silver aluminum gallium oxide Ag3Al2GaO6 in C2/m by DFT (PBEsol) (remark: doubtful) -> hole conductivity effective mass (directional harmonic mean) 0.881 m_0
In4Al2NSb5 in Pm by DFT (PBEsol) -> mean density of states in a window of roughly ±0.4 eV centred on E_F 0.175 states/eV per atom
Ba4PbO5 in I4, +1% biaxial strain in the (001) plane by r2SCAN meta-GGA -> atomic volume 20.9 Å³ per atom
ordered Cd0.2Zn0.8O in I-4m2 by MACE-MPA-0 (machine-learned potential) -> elastic constant C44 48.65 GPa, ν (Hill average) 0.369, longitudinal acoustic velocity (polycrystalline average) 5.329 km/s, transverse wave speed c_T in a polycrystalline solid 2.426 km/s, Θ_D (elastic) 344.2 K
IrCo3Al4 intermetallic in P4/mmm by DFT (PBEsol) -> theoretical E_gap 0.00 eV
Zn3Hg3Se2S4 in Cm by r²SCAN+SOC -> electron band mass 0.09 m_0
calcium magnesium arsenide CaMg2As2 in P-3m1 by HSE06 hybrid DFT -> theoretical direct gap E_g,dir 2.433 eV
Y4Au3Li intermetallic in P4/mmm, +1.2% (001) biaxial strain by r2SCAN meta-GGA -> theoretical E_gap 0.00 eV
Ba2ScO3F in P4/nmm, -2.4% uniaxial strain along [001] by r²SCAN+SOC -> E_strain 3.342 meV atom⁻¹, uniaxial stress (tension positive) -2.755 GPa
MgNiCuSn intermetallic in F-43m by BEEF-vdW -> atomic volume 15.7 Å³ per atom
Hf2Ru3Sn intermetallic in P-3m1 by rev-vdW-DF2 (remark: doubtful: the gap is so narrow that the bands may be inverted) -> hole conductivity effective mass (directional harmonic mean) 0.138 m_0
vanadium tantalum niobium carbide V2TaNbC4 in P2/m by r2SCAN meta-GGA -> calculated density 8.714 g/cm³, average nearest-neighbor distance 2.141 Å, a 5.259 Å, cell length b 3.069 Å, unit-cell edge length c 5.314 Å, ∠(a, c) of the conventional cell 109.7 degrees